Simulation summary

formula & symmetry & case & theory & remark & result \\
\hline
cesium tetrafluoroborate (CsBF$_{4}$) & Pnma, orthorhombic & - & HSE06 & - & calculated widest gap in the density of states around E$_{F}$ 10.07 eV; calculated gap between the highest occupied and lowest unoccupied levels 10.07 eV \\
strontium indium aluminum telluride SrInAlTe$_{4}$ & P4/nbm, tetragonal & (100) surface, 4.1 Å film & HSE12 & - & calculated band gap 2.76 eV \\
intermetallic CoPt$_{6}$In & Pmmm, orthorhombic & point defect Pd$_{\mathrm{Co}}$, 1 in 4 & r²SCAN & - & electronic density of states near the Fermi level (within about 0.4 eV) 0.830 states/eV per atom; spin polarization around the Fermi energy -0.31 %; net spin magnetisation per cell 3.079 μ_B; largest atomic spin magnetic moment 2.380 μ_B \\
TiMo$_{3}$S$_{2}$Se$_{6}$ & Cm, monoclinic & point defect N$_{\mathrm{S}}$ (next to 3 Mo), 1 in 4 & LDA & - & electronic density of states near the Fermi level (within about 0.4 eV) 0.397 states/eV per atom \\
intermetallic YbAuIn$_{2}$(001) surface & Cmcm, orthorhombic & 11.3 Å film & r²SCAN & doubtful: it includes the strain energy of another functional's geometry & surface energy 1.03 J/m^2 \\
tin telluride Sn$_{2}$Te$_{3}$ & R-3m, rhombohedral & 2D slab, 3 layers & HSE06 & - & calculated band gap 0.00 eV \\
potassium strontium indium bromide KSr$_{2}$InBr$_{6}$ & R3, rhombohedral & point defect I$_{\mathrm{Br}}$ (site 1 of 2), 1 in 18 & HSE06 & - & unit cell dimension a 8.167 Å; lattice parameter c 20.89 Å; doped-site bond distance d$_{avg}$, averaged over the 4 nearest neighbours 3.376 Å; relative change in volume per atom 1.191 % \\
RhPt2Cu2Ni3 & C2/m & - & r²SCAN & - & density 13.31 g/cc; mean NN distance 2.566 Å; unit cell dimension a 7.108 Å; b 7.522 Å; lattice parameter c 5.133 Å; angle between the a and c axes of the conventional cell 133.6 deg \\
niobium aluminum carbide NbAlC & P4/nmm, tetragonal & (110) surface, 11.1 Å film & BLYP & doubtful: it includes the strain energy of another functional's geometry & surface energy 0.70 J/m^2 \\
La3YNi8 & Cm & neutral La vacancy (next to 1 La, 12 Ni and 3 Y), 36-atom cell, from the pure elements & PBEsol & - & ΔE$_{f}$ 0.31 eV \\
hafnium ruthenium silicide Hf$_{2}$RuSi$_{2}$ & C2/m, monoclinic & (010) surface, 6.0 Å film & optB88-vdW & - & work function Φ 4.53 eV \\
intermetallic ScNi$_{5}$Ga$_{7}$ & C2, monoclinic & neutral point defect V$_{\mathrm{Ga}}$ (next to 7 Ga, 6 Ni and 1 Sc), 26-atom cell & LDA & doubtful: the average over energy may be far from the value at the Fermi level itself, and can even change the other way & electronic density of states near the Fermi level (within about 0.4 eV) 0.467 states/eV per atom \\